Task: estimate the r2SCAN+rVV10 result for orthorhombic Mg5Se4S in Immm, #71.
Answer: total magnetic moment per atom 0.00 μB/atom